DFT results

Calculations on a (111) slab of LaO11Ta3Zr (space group C2, No. 5) with DFT-r2SCAN yield a surface energy of 1.24 J m⁻².
With DFT-r2SCAN, we obtain for a (010) slab of SnTe4Zr (space group Cmc2_1, No. 36) a surface energy of 0.05 J m⁻².
Calculations on a (10-12) slab of Pr5Sn3 (space group P6_3/mcm, No. 193) with DFT-r2SCAN yield a surface energy of 0.85 J m⁻².
With DFT-r2SCAN, we obtain for the (103) surface of ScNi2Si2 (space group I4/mmm) (no spin) a surface energy of 1.63 J m⁻².
Calculations on a (100) slab of cubic CdSe (space group F-43m, No. 216) with r²SCAN+rVV10 yield a surface energy of 0.58 J m⁻².
With r²SCAN+rVV10, we obtain for a (100) slab of C15H8O2NF3 (space group Cc, No. 9) a surface energy of 0.15 J m⁻².
Calculations on the (131) surface of Zr2TiC2 (space group C2/m) with DFT-r2SCAN yield a surface energy of 1.87 J m⁻².
With DFT-r2SCAN, we obtain for a (10-1) slab of O20Sn9Ti (space group C2/m, No. 12) a surface energy of 1.20 J m⁻².
Calculations on a (111) slab of G-phase Co16Hf6Si7 with DFT-r2SCAN yield a surface energy of 2.55 J m⁻².
Calculations on a (131) slab of BGaMn (space group Cmcm, No. 63) with DFT-r2SCAN yield a surface energy of 1.27 J m⁻².
Calculations on a (211) slab of HgK2SnTe4 (space group I-42m, No. 121) with DFT-r2SCAN yield a surface energy of 0.26 J m⁻².
With r²SCAN+rVV10, we obtain for a (211) slab of Pb3SiTe4 (space group Pm-3m, No. 221) (remark: perhaps lowered by a distortion) a surface energy of 0.32 J m⁻².